Simulation summary

Within r2SCAN, aluminum antimonate (AlSbO$_{4}$) (space group I4$_{1}$md) is found to have a constant-volume specific heat capacity at 298 K of 0.475 kJ/(kg K).